Simulation summary

gaseous GeCpCl3 (name: trichloro(cyclopentadienyl)germane) was studied in PBE0-D3(BJ)//ωB97X-D3(BJ) (remark: not checked against measurements), where its VIE equals 8.81 eV, its ionization energy (adiabatic) equals 8.43 eV, its vertical electron affinity equals 0.45 eV, its electron affinity E(optimized neutral) − E(optimized anion) equals 1.51 eV and its first VDE of the corresponding monoanion equals 3.11 eV.
the Σ5 (001) twist grain boundary in CsCl-type RuAl was studied in PBEsol (remark: not checked against measurements; a lower structure may exist), where its grain boundary energy per unit area equals 1.704 J m-2.